First-principles data

DFT (PBEsol) run on TaWMo in I4mm, (100) face, film 9.5 angstroms in thickness finished: calculated band gap = 0.00 eV
DFT (PBEsol) run on HgZnSnSe3S in P1 finished: mean electron effective mass = 0.11 electron masses